| Formula | Space group | Theory | Theoretical smallest direct gap [eV] |
|---|---|---|---|
| CdZnSi2Se6 | R3 | DFT-PBE | 0.621 |
| tetragonal Ge$_{3}$ZrHf$_{2}$O$_{9}$ | P4/mmm, tetragonal | TASK | 2.542 |